Computed values

Compound & Case & Method & Remark & Cl 2p3/2 XPS peak position on a binding-energy scale zeroed at the adsorbate-free surface's vacuum level and calibrated with one measured line [eV] \\
\hline
amorphous SiO$_{2}$ with a surface OH density of 4.1 nm⁻² & Cl atom (in Cl2Ta; bonded to Ta; accepting an H bond from O) of the adsorbed product of the step O-H* + (O)2TaCl3* → (O)3TaCl2* + HCl (earlier: TaCl5 binds at O-H and loses Cl as HCl, then the grafted group loses Cl as HCl to another O-H), surface coverage 0.69 nm⁻² & r2SCAN ΔSCF on r2SCAN+rVV10 geometries & its lab check passed, but had no case like this; one small patch, and a learned potential made the glass; the surface is metastable, as it has a lower form; the product may have lower forms & 204.95 \\